| Formula | Space group | Method | Result |
|---|---|---|---|
| CsSrPSe$_4$ | P2$_1$/m | r2SCAN+rVV10 | ⟨q$_{Bader}$⟩(Cs) 0.82 e; ⟨q$_{Bader}$⟩(Sr) 1.53 e; ⟨q$_{Bader}$⟩(P) 0.54 e; ⟨q$_{Bader}$⟩(Se) -0.72 e |
| Y$_2$Zn$_3$Sn | Fmmm | r²SCAN | ⟨q$_{Bader}$⟩(Y) 1.59 e; ⟨q$_{Bader}$⟩(Zn) -0.64 e; ⟨q$_{Bader}$⟩(Sn) -1.26 e |